{"formula": "Sr3Pd2Bi3", "sg": "Cmcm, No. 63", "xc": "r²SCAN+rVV10", "dNN(Pd–Bi) [Å]": 2.78, "dNN(Sr–Bi) [Å]": 3.36, "dNN(Sr–Pd) [Å]": 3.38}